Calculated properties

With GGA-PBEsol, we obtain for the point defect v$_\text{Au}$[0] in Heusler Au$_{2}$GdIn (supercell size: 32 atoms) a density of states within about 0.4 eV of the Fermi level of 0.612 states/eV per atom, a spin polarisation near the Fermi level of -33.50 %, a net spin moment of the cell of 56.53 μB and a largest spin moment on one atom of 6.986 μB. Calculations on the point defect Cd$_\text{Pd}$ (site 2 of 3) in Ca$_{4}$Pd$_{3}$Sb$_{8}$ (#115) (sublattice concentration 1/6) with DFT-LDA yield a density of states within about 0.4 eV of the Fermi level of 0.627 states/eV per atom. Calculations on the point defect v$_\text{B}$[0] in tungsten diboride (#166) (supercell size: 36 atoms) with HSE06 hybrid DFT yield a density of states within about 0.4 eV of the Fermi level of 0.177 states/eV per atom. With GGA-PBEsol, we obtain for the point defect v$_\text{Si}$[0] (site 4 of 6) in C$_{7}$GeSi$_{8}$ (#25) (supercell size: 32 atoms) a density of states within about 0.4 eV of the Fermi level of 0.160 states/eV per atom. Calculations on Ta2PtCoCu2Al2 (P-4m2) with HSE06 hybrid DFT yield a density of states within about 0.4 eV of the Fermi level of 0.250 states/eV per atom. Calculations on the point defect Nb$_\text{Ta}$ in NTaW (#129) (sublattice concentration 1/8) with GGA-PBEsol yield a density of states within about 0.4 eV of the Fermi level of 0.273 states/eV per atom. Calculations on Ta substituting for V in VMoN2 (P-6m2) (1 in 9) with HSE06 hybrid DFT yield a density of states within about 0.4 eV of the Fermi level of 0.375 states/eV per atom. With AM05, we obtain for the point defect Pb$_\text{Sb}$ (site 1 of 2) in BiSb$_{5}$Sc$_{8}$ (#82) (sublattice concentration 1/10) a density of states within about 0.4 eV of the Fermi level of 0.959 states/eV per atom. Calculations on a neutral Al vacancy in Zr4AlGe7 (C2) (48-atom cell) with GGA-PBEsol (remark: doubtful: it relaxed to a cell whose proportions differ from the given one's by over 8%) yield a density of states within about 0.4 eV of the Fermi level of 0.300 states/eV per atom. Calculations on AuInNi$_{2}$Sb (#156) with r²SCAN+SOC yield a density of states within about 0.4 eV of the Fermi level of 0.420 states/eV per atom. Calculations on La8IrPt5 (I-4) with HISS yield a density of states within about 0.4 eV of the Fermi level of 0.680 states/eV per atom. Calculations on the point defect v$_\text{Fe}$[0] in FeTa$_{3}$ (#223) (supercell size: 32 atoms) with DFT-LDA yield a density of states within about 0.4 eV of the Fermi level of 0.833 states/eV per atom.